* 4H-SiC (space group P63mc), interstitial Ru, in its lowest form at each charge: DFT (r2SCAN) (remark: not checked against measurements) relaxation volume ΔV_rel of the -1 charge state, Fermi energy at the valence band edge 18.8 Å3, relaxation volume in charge state -1 with the Fermi level at the conduction band minimum 18.4 Å3, biaxial strain coefficient of the formation energy ((001) plane, tensile strain positive) in charge state -1, Fermi energy at the valence-band maximum -473 meV/%, dE_f/dε for uniaxial stress ∥ [100] (ε > 0 in tension, q = -1, E_F = E_VBM, min. over orientations) -218 meV/%, max ∂E_form/∂ε for [100] uniaxial stress, tension positive, maximum taken over orientations, charge state q = -1, ε_F = VBM -147 meV/%
* Si, B_Si–In_Si complex, most stable configuration of each charge state: DFT (r2SCAN) (remark: the spin is unsure) defect relaxation volume for q = 0 -4.1 Å3, strain derivative of the formation energy in charge state 0 under tensile biaxial strain in the (001) plane 31 meV/%, dE_f/dε for uniaxial stress ∥ [110] (ε > 0 in tension, q = 0, min. over orientations) -24 meV/%, strain sensitivity of the defect formation energy under [110] uniaxial tensile stress, signed maximum over orientations (q = 0) 53 meV/%
* GaN, Hg_Ga defect, most stable configuration of each charge state: DD-r2SCAN (remark: not checked against measurements) relaxation volume ΔV_rel of the -1 charge state, Fermi energy at the valence band edge 9.9 Å3, relaxation volume in charge state -1 with the Fermi level at the conduction band minimum 3.9 Å3, biaxial strain coefficient of the formation energy ((001) plane, tensile strain positive) in charge state -1, Fermi energy at the valence-band maximum -159 meV/%, first derivative of the defect formation energy with respect to tensile strain, [100] uniaxial stress, q = -1, Fermi level pinned at the top of the valence band -54 meV/%
* monoclinic ZrO₂ (space group P2₁/c), Si_Zr–Hᵢ complex, most stable configuration of each charge state: DFT (r2SCAN) (remark: not checked against measurements) relaxation volume ΔV_rel of the -1 charge state, Fermi energy at the valence band edge 10.6 Å3, relaxation volume in charge state -1 with the Fermi level at the conduction band minimum 10.5 Å3, biaxial strain coefficient of the formation energy ((001) plane, tensile strain positive) in charge state -1, Fermi energy at the valence-band maximum -89 meV/%, first derivative of the defect formation energy with respect to tensile strain, [100] uniaxial stress, q = -1, Fermi level pinned at the top of the valence band -107 meV/%